DFT results

r²SCAN+rVV10 gives Ni2P2Se3S3 [P1] (at 600 K) a lattice contribution to the thermal conductivity of 3.3 W/m-K, an isotopically pure lattice thermal conductivity of 3.3 W/m-K, a κph with boundary scattering for 100 nm grains of 2.3 W/m-K, a lattice component of thermal diffusivity of 1.6 mm²/s, a heat capacity at constant volume (Cv) of 2.00 MJ/(m³ K) and a heat-capacity-weighted phonon–phonon linewidth in per cent of frequency of 3.3.

r2SCAN gives 1:2 ordered perovskite barium magnesium tantalate (300 K) a κL along a of 6.4 W/m-K, a b-direction phonon thermal conductivity kph of 6.4 W/m-K and a κL along c of 5.6 W/m-K.

r2SCAN predicts that Ni₇CoSi₈ [P1̄] (600 K) (remark: metallic, and in good metals electrons carry most of the heat; the lattice part leaves out scattering by electrons, so may be too high) has a lattice contribution to the thermal conductivity of 5.0 W/m-K, an isotopically pure lattice thermal conductivity of 5.0 W/m-K, a κph with boundary scattering for 100 nm grains of 4.0 W/m-K, a lattice component of thermal diffusivity of 1.5 mm²/s, a heat capacity at constant volume (Cv) of 3.37 MJ/(m³ K) and a heat-capacity-weighted phonon–phonon linewidth in per cent of frequency of 2.2.

r²SCAN+U gives Ba3Ta2VO9 [P-3m1] (at 600 K) a lattice contribution to the thermal conductivity of 3.7 W/m-K, an isotopically pure lattice thermal conductivity of 3.7 W/m-K, a κph with boundary scattering for 100 nm grains of 2.9 W/m-K, a lattice component of thermal diffusivity of 1.3 mm²/s, a heat capacity at constant volume (Cv) of 2.84 MJ/(m³ K) and a heat-capacity-weighted phonon–phonon linewidth in per cent of frequency of 3.1.

r2SCAN predicts that warwickite-type MgGaO₄B (300 K) has a κL along a of 6.3 W/m-K, a b-direction phonon thermal conductivity kph of 10 W/m-K and a κL along c of 7.3 W/m-K.

r²SCAN+rVV10 predicts that Ba4Te3Se [Cmmm] (at 300 K) has a lattice contribution to the thermal conductivity of 4.8 W/m-K, an isotopically pure lattice thermal conductivity of 4.9 W/m-K, a κph with boundary scattering for 100 nm grains of 3.3 W/m-K, a lattice component of thermal diffusivity of 4.8 mm²/s, a heat capacity at constant volume (Cv) of 0.99 MJ/(m³ K) and a heat-capacity-weighted phonon–phonon linewidth in per cent of frequency of 1.1.

r2SCAN gives GaYSr₂S₅ [Cmc2₁] (600 K) a κL along a of 2.1 W/m-K, a b-direction phonon thermal conductivity kph of 0.72 W/m-K and a κL along c of 0.90 W/m-K.

r²SCAN+rVV10 gives Al2TeSe4 [I4/m] (at 600 K) a κL along a of 2.0 W/m-K, a b-direction phonon thermal conductivity kph of 2.0 W/m-K and a κL along c of 3.1 W/m-K.

r2SCAN gives stannite CoCu₂SiS₄ (600 K) a lattice contribution to the thermal conductivity of 4.1 W/m-K, an isotopically pure lattice thermal conductivity of 4.1 W/m-K, a κph with boundary scattering for 100 nm grains of 2.4 W/m-K, a lattice component of thermal diffusivity of 1.8 mm²/s, a heat capacity at constant volume (Cv) of 2.27 MJ/(m³ K) and a heat-capacity-weighted phonon–phonon linewidth in per cent of frequency of 4.5.

r²SCAN+rVV10 predicts that Cu3TaTe3S [R3m] (at 600 K) has a lattice contribution to the thermal conductivity of 2.4 W/m-K, an isotopically pure lattice thermal conductivity of 2.4 W/m-K, a κph with boundary scattering for 100 nm grains of 1.6 W/m-K, a lattice component of thermal diffusivity of 1.4 mm²/s, a heat capacity at constant volume (Cv) of 1.68 MJ/(m³ K) and a heat-capacity-weighted phonon–phonon linewidth in per cent of frequency of 4.4.

r²SCAN+rVV10 gives PrTeCl [P4/nmm] (600 K) a lattice contribution to the thermal conductivity of 2.2 W/m-K, an isotopically pure lattice thermal conductivity of 2.2 W/m-K, a κph with boundary scattering for 100 nm grains of 1.9 W/m-K, a lattice component of thermal diffusivity of 1.5 mm²/s, a heat capacity at constant volume (Cv) of 1.49 MJ/(m³ K) and a heat-capacity-weighted phonon–phonon linewidth in per cent of frequency of 3.7.

r²SCAN+rVV10 gives BiSr₄AsO [I4mm] (600 K) a lattice contribution to the thermal conductivity of 0.97 W/m-K, an isotopically pure lattice thermal conductivity of 0.97 W/m-K, a κph with boundary scattering for 100 nm grains of 0.81 W/m-K, a lattice component of thermal diffusivity of 0.70 mm²/s, a heat capacity at constant volume (Cv) of 1.39 MJ/(m³ K) and a heat-capacity-weighted phonon–phonon linewidth in per cent of frequency of 7.3.

r²SCAN+rVV10 gives AgBa₂Sb [Fm3̄m] (300 K) a lattice contribution to the thermal conductivity of 1.1 W/m-K, an isotopically pure lattice thermal conductivity of 1.1 W/m-K, a κph with boundary scattering for 100 nm grains of 0.98 W/m-K, a lattice component of thermal diffusivity of 0.98 mm²/s, a heat capacity at constant volume (Cv) of 1.16 MJ/(m³ K) and a heat-capacity-weighted phonon–phonon linewidth in per cent of frequency of 3.3.

r2SCAN predicts that layered lithium niobite (300 K) has a κL along a of 28 W/m-K, a b-direction phonon thermal conductivity kph of 28 W/m-K and a κL along c of 5.3 W/m-K.

r2SCAN predicts that GaLaOSe₂ [Pca2₁] (300 K) has a lattice contribution to the thermal conductivity of 3.9 W/m-K, an isotopically pure lattice thermal conductivity of 4.0 W/m-K, a κph with boundary scattering for 100 nm grains of 2.7 W/m-K, a lattice component of thermal diffusivity of 2.3 mm²/s, a heat capacity at constant volume (Cv) of 1.73 MJ/(m³ K) and a heat-capacity-weighted phonon–phonon linewidth in per cent of frequency of 1.6.

r²SCAN+rVV10 predicts that GdScBr6 [C2] (at 300 K) has a κL along a of 0.79 W/m-K, a b-direction phonon thermal conductivity kph of 0.76 W/m-K and a κL along c of 0.38 W/m-K.